First-principles data

Compound  Space group  Case  Functional  Remark  Result
Sr3As2  #164  -  DFT (PBEsol)  doubtful  static dielectric constant 17.7
ordered ZnSe0.5S0.5  #115  2 + 2 superlattice  PET-OMat-S (machine-learned potential)  -  directionally averaged lattice thermal conductivity κ_L at room temperature 13.40 W m⁻¹ K⁻¹; κ_L (⊥ c, 300 K) 13.96 W m⁻¹ K⁻¹; κ_L along the c axis at room temperature 12.30 W m⁻¹ K⁻¹; mean phonon thermal conductivity κ_ph at room temperature, excluding phonon-isotope scattering 13.93 W m⁻¹ K⁻¹
Al4Ga3P7  #119  -  PET-MAD-S 1.6+D3(BJ) (machine-learned potential)  -  E_f -0.63 eV per atom
NbV2In  P4/mmm  -  HSE06 hybrid DFT  -  theoretical energy gap 0.00 eV